Within r2SCAN+D3(BJ), KCl2 (Fm-3m, #225) is found to have a mean density of states in a window of roughly ±0.2 eV centred on EF of 2.385 states/eV per atom, a ⟨vF⟩ of 1.761 10⁵ m/s and a total-energy difference E − E_C2/m of 386.3 meV per atom.

PtIr5Al6 (Cmmm) was studied in PET-OMat-S (machine-learned potential) (remark: without LO-TO splitting), where its maximum zone-center phonon frequency (no LO-TO splitting) equals 414 cm^-1.

Within SCC-DFTB+LJ (tight binding), C22H12S2 (P2_1, #4) (under 2 GPa pressure) (remark: doubtful) is found to have an effective mass of electrons of 7.41 mₑ.

NbMoRuCo3 (R3m) was studied in DFT (r2SCAN), where its magnetic moment equals 0.93 μ_B/atom.

Within DFT-PBEsol, Cs2SbF6 (Fm-3m) is found to have a mean atomic volume of 21.6 A^3/atom.

In7GaN5As3 (P3m1, #156) was studied in PET-OMat-S+D3(BJ) (machine-learned potential), where its mean atomic volume equals 19.3 A^3/atom.

KFeF6 (R-3, #148) (using the KOsF6 cell parameters) was studied in hybrid DFT (HSE06), where its magnetic moment equals 0.38 μ_B/atom.

Within SCAN, LiLuNiSi (F-43m, #216) is found to have a calculated energy gap of 0.78 eV.

AgIn2AsSe2 (I-4m2) was studied in PET-OMat-S (machine-learned potential) (remark: without LO-TO splitting), where its maximum zone-center phonon frequency (no LO-TO splitting) equals 207 cm^-1.

double perovskite Cs2NaScCl6 was studied in DFT-PBEsol, where its calculated energy gap equals 3.96 eV.

MnFe4Pd2Ni (P4/mmm, #123) (-1.2% uniaxial deformation along [100]) was studied in DFT (r2SCAN), where its c lattice constant equals 14.70 Å, its density equals 8.828 g/cm³, its mean distance to the closest neighbouring atom equals 2.590 Å, its shortest Ni–neighbor distance in the first coordination shell equals 2.512 Å, its longest center-to-vertex distance in the Ni coordination polyhedron equals 2.667 Å and its ⟨ε⊥⟩ equals 0.320 %.

La2Co3RuGe4 (P-4m2, #115) was studied in PET-OMat-S (machine-learned potential), where its heat of formation equals -0.60 eV atom⁻¹.